Simulation summary

* surface reaction Ru(CH₃)Cl(CO)₃(ads) + H(ads) → RuCl(CO)₃(ads) + CH₄(ads) on Ru(0001): RPBE//rev-vdW-DF2 (remark: a much lower path may exist) activation barrier from the separately adsorbed reactants 1.10 eV
* step SiH₄* + F* → SiH₃* + HF* on Mo(110) with a preadsorbed F coverage of 7.1 nm⁻², in-plane cell area 1.12 nm²: optB88-vdW//rev-vdW-DF2 (remark: the same calculation in rev-vdW-DF2 missed its lab check on clean surfaces' barriers; the layer rearranges into a higher form than its reference, and a lower one may exist; an adsorbed state may be short-lived; it may split as it lands; only an estimate, as no saddle converged) activation barrier from the separately adsorbed reactants 1.43 eV